Computed values

1. B-doped wurtzite GaN with B on 25% of cation sites, 0 GPa, Ga36B12N48 quasirandom supercell, single configuration: r2SCAN+rVV10 mean Bader net atomic charge on gallium 1.66 e, mean Bader net atomic charge on boron 2.21 e, mean Bader net atomic charge on nitrogen -1.80 e
2. zinc blende GaN with Sc on 33.3% of the cation sites, stress-free, one quasi-random Ga32Sc16N48 cell: r2SCAN+rVV10 mean Bader net atomic charge on gallium 1.62 e, mean Bader net atomic charge on scandium 1.88 e, mean Bader net atomic charge on nitrogen -1.71 e
3. P42/nmc-phase ZrO2 whose cation sites are 6.25% Ga and whose O sites are 1.56% vacant, the vacancies compensating the dopant, 0 GPa, Zr30Ga2O63 quasirandom supercell, single configuration: r2SCAN+rVV10 mean Bader net atomic charge on gallium 1.99 e, mean Bader net atomic charge on zirconium 2.69 e, mean Bader net atomic charge on oxygen -1.34 e
4. layered hexagonal (held flat) GaN with compensating vacancies on 2.08% of the cation sites and compensating vacancies on 2.08% of the N sites, σ = 0, Ga47N47 supercell: r2SCAN+rVV10 mean Bader net atomic charge on gallium 1.70 e, mean Bader net atomic charge on nitrogen -1.70 e
5. layered hexagonal GaN alloyed with Ca and Ta (8.33% and 4.17% of the cation sublattice, respectively), flat layers imposed, 0 GPa, Ga42Ca4Ta2N48 quasirandom supercell, single configuration: r2SCAN+rVV10 mean Bader net atomic charge on gallium 1.69 e, mean Bader net atomic charge on calcium 1.43 e, mean Bader net atomic charge on tantalum 2.54 e, mean Bader net atomic charge on nitrogen -1.70 e
6. rock salt GaN with Er on 16.7% of the cation sites, stress-free, one quasi-random Ga40Er8N48 cell: r2SCAN+rVV10 mean Bader net atomic charge on gallium 1.67 e, mean Bader net atomic charge on erbium 1.98 e, mean Bader net atomic charge on nitrogen -1.72 e
7. (Mg, Zr)-codoped w-GaN with Mg on 8.33% and Zr on 8.33% of cation sites, (0001) film, -2% biaxial strain, one Ga40Mg4Zr4N48 SQS: r2SCAN+rVV10 mean Bader net atomic charge on gallium 1.66 e, mean Bader net atomic charge on magnesium 1.69 e, mean Bader net atomic charge on zirconium 2.28 e, mean Bader net atomic charge on nitrogen -1.72 e
8. B-doped layered hexagonal GaN (16.7% of cation sites, layers held flat), 0 GPa, Ga40B8N48 quasirandom supercell, single configuration: r2SCAN+rVV10 mean Bader net atomic charge on gallium 1.68 e, mean Bader net atomic charge on boron 2.26 e, mean Bader net atomic charge on nitrogen -1.78 e